a single Cu adatom on one layer of pseudomorphic Zn on Cu(100)
functional: DFT-PBEsol
remark: not checked against measurements; the added element's arrangement is assumed
hopping barrier along the easiest diffusion direction: 0.183 eV
E<sub>a</sub> for exchange with a surface atom: 0.249 eV

adsorbed Cl monomer on clean NiSi(010) (Miller indices referred to the Pnma cell with shortest edge b)
functional: rev-vdW-DF2
remark: the same calculation in r2SCAN+rVV10 missed its lab check on barriers; probably depends on the cell's size; the thin slab distorts; the surface is metastable, as it has a lower form
hopping barrier along the easiest diffusion direction: 0.364 eV
adatom migration barrier for hopping in the second most favorable direction: 0.828 eV

single Cu adatom on the Ru(0001) surface whose outermost layer is one-quarter Zn
functional: r2SCAN+rVV10
remark: not checked against measurements; the slab's magnetism may be an artefact; the added element's arrangement is assumed
hopping barrier along the easiest diffusion direction: 0.309 eV

Mo/Ta(110) (single adatom, 3% biaxial tensile strain)
functional: r2SCAN+rVV10
remark: not checked against measurements; the program warned about an electronic state
hopping barrier along the easiest diffusion direction: 0.754 eV

individual Mo ad-atom on Mo(110) whose topmost layer has one in four atoms replaced by Ir
functional: RPBE
remark: not checked against measurements; the added element's arrangement is assumed
hopping barrier along the easiest diffusion direction: 1.017 eV
E<sub>a</sub> for exchange with a surface atom: 1.686 eV

a single Ir adatom on Ir(111) with a quarter monolayer of N
functional: DFT-PBEsol
remark: not checked against measurements; the added element's arrangement is assumed
hopping barrier along the easiest diffusion direction: 0.869 eV

Ir adatom on Co(10-10)
functional: r2SCAN+rVV10
remark: this method missed its lab check on barriers; the saddle is unconfirmed
hopping barrier along the easiest diffusion direction: 0.145 eV

single Al adatom on clean tetragonal W<sub>2</sub>N(001) (β-Mo<sub>2</sub>N structure)
functional: r2SCAN+rVV10
remark: this method missed its lab check on barriers; the slab's magnetism may be an artefact; the surface is metastable, as it has a lower form
hopping barrier along the easiest diffusion direction: 1.094 eV

a single Cu adatom on W(110) with Ti in a quarter of its top layer
functional: DFT-PBEsol
remark: not checked against measurements; the added element's arrangement is assumed
hopping barrier along the easiest diffusion direction: 0.526 eV

single Cu adatom on uncoated TiN(100)
functional: rev-vdW-DF2
remark: the same calculation in r2SCAN+rVV10 missed its lab check on barriers; the program warned about an electronic state
hopping barrier along the easiest diffusion direction: 0.012 eV

isolated Co adatom on H-terminated Si(100)-(2×1) (one H per dimer atom)
functional: HSE06//r2SCAN+rVV10
remark: the same calculation in r2SCAN+rVV10 missed its lab check on barriers; it lies within the top layers, so is no ordinary adatom
hopping barrier along the easiest diffusion direction: 1.385 eV

W adatom on Au(111)
functional: RPBE
remark: the same calculation in r2SCAN+rVV10 missed its lab check on barriers; the adatom is metastable, as it's lower once it enters or rearranges the surface
hopping barrier along the easiest diffusion direction: 0.040 eV
E<sub>a</sub> for exchange with a surface atom: 0.077 eV

Mo/Rh(111) (single adatom, 3% biaxial tensile strain)
functional: r2SCAN+rVV10
remark: not checked against measurements; the slab's magnetism may be an artefact
hopping barrier along the easiest diffusion direction: 0.473 eV